First-principles data

| crystal | space group | theory | result |
|---|---|---|---|
| NdDy₃S₆ | P2₁/m, #11 | r2SCAN shifted to the HSE06 gap | long-wavelength refractive index 2.50; clamped-ion dielectric permittivity ε(∞) 6.26; index of refraction at 589 nm 2.68; optical birefringence (λ → ∞) 0.027; birefringence (λ = 589 nm) 0.039; absorption threshold for vertical transitions at α = 1 μm⁻¹ 2.45 eV |
| Ba₂Ir₂InSn₃ | Cm, #8 | r2SCAN | EFG V_zz (In) 11.5 ×10²¹ V/m²; indium electric field gradient (EFG) asymmetry parameter 0.13; magnitude of the In quadrupole coupling constant 214 MHz; highest In NQR frequency 35.6 MHz |
| BaPtAuSn₂ | P4/nmm, #129 | r2SCAN | ΔE_f -0.78 eV/atom |
| CaPdCuSi₂ | I4̄m2, #119 | r2SCAN | closest Si–Si contact distance 2.37 Å; minimum copper–silicon bond distance d_min 2.42 Å; minimum palladium–silicon bond distance d_min 2.42 Å; minimum calcium–silicon bond distance d_min 3.15 Å |
| CsRb(O₂)Cl | Cm, #8 | HSE06 | computed band gap E_g 2.50 eV |
| RbK₃(O₂)₄ | I4/mmm, #139 | r2SCAN shifted to the HSE06 gap | refractive index for 589 nm light polarised normal to the c axis 1.58; refractive index along the c axis at 589 nm 1.61 |
| CaMgPt | Pnma, #62 | r2SCAN | reflectivity (450 nm) 49 %; reflectivity (550 nm) 65 %; reflectivity (633 nm) 62 %; reflectivity (650 nm) 61 % |
| LiNbO₃ (lithium niobate) | Pnma, #62 | r2SCAN | effective hole mass parallel to b 1.6 m₀; a-axis hole mass m_h,a 4.9 m₀; hole eff. mass (c direction) 7.4 m₀ |
| K4RhIr3S8 | R-3m | r2SCAN | electron occupation of the 3p subshell per sulfur atom 4.7; S 3p-band center vs. VBM (occupied states) -3.70 eV |
| Ba₄Mn₃ThO₁₂ | R3̄m, #166 | r2SCAN+U | ΔE_f -2.85 eV/atom |
| Y₆InSi₂ | Immm, #71 | r2SCAN | N(E_F) 0.61 per eV per atom |
| Ca₂YbCu₂O₄Br₂ | I4/mmm, #139 | r2SCAN+U+rVV10 | magnitude of the Cu quadrupole coupling constant 17.2 MHz; highest Cu NQR frequency 8.61 MHz; EFG V_zz (O) 7.26 ×10²¹ V/m²; oxygen electric field gradient (EFG) asymmetry parameter 0.17; magnitude of the O quadrupole coupling constant 4.49 MHz; highest O NQR frequency 1.34 MHz |
| Co₂Rh₅Ir₃ | C2/m, #12 | r2SCAN | Co 3d partial density of states at the Fermi level per eV per Co atom 1.24; Rh 4d partial density of states at the Fermi level per eV per Rh atom 1.07; Ir 5d partial density of states at the Fermi level per eV per Ir atom 0.90 |
| Mg₂SnTa₂O₈ | C2/c, #15 | r2SCAN | electron effective mass 8.80 m₀ |
| CaMg₄Ir | Pmma, #51 | r2SCAN | spectral extent of optical hyperbolicity 0.00 eV; interband ε_2 averaged over 800–2500 nm 43 |
| ZrB₁₂H₁₂ | C2/c, #15 | r2SCAN shifted to the HSE06 gap | absorption threshold for vertical transitions at α = 10 μm⁻¹ 1.45 eV; limiting efficiency of a 0.5-micrometre-thick solar cell based on the direct absorption spectrum 27.8 % |
| orthorhombic Nd₂TiO₅ | - | r2SCAN | energy separation ΔE to the next valence band 0.00 eV |
| Pb2BiAuTe2S3 | Pmmn | r2SCAN+rVV10 | N(E_F) with SOC 0.08 per eV per atom |
| MgZnAl₂ | I4/mmm, #139 | r2SCAN | spectral extent of optical hyperbolicity 0.00 eV; interband ε_2 averaged over 800–2500 nm 47 |
| AsN (arsenic nitride) | C2/m, #12 | HSE06 | computed band gap E_g 2.27 eV |
| ScFe₆Ge₆ | P6/mmm, #191 | r2SCAN | real part of the dielectric function at 633 nm 5.5; imaginary part of the relative permittivity at 633 nm 24 |
| Y₂Rh₃PdIn₂ | P3m1, #156 | r2SCAN | real part of the dielectric function at 633 nm -4.8; imaginary part of the relative permittivity at 633 nm 18 |
| Y5Ru4Pt | P4/mmm | r2SCAN | ΔE_f -0.52 eV/atom |
| Li₂Fe₃PtO₈ | R3̄m, #166 | r2SCAN+U | average net Bader charge per Li atom 0.91 e; average net Bader charge per Fe atom 1.92 e; average net Bader charge per Pt atom 1.64 e; average net Bader charge per O atom -1.15 e |